Calculated properties

Crystal, Symmetry, System, Functional, Workfunction [eV]
orthorhombic NbTiO4, "Cmmm, No. 65", "(100)-oriented surface, 16.6-Å-thick slab", r²SCAN, 4.7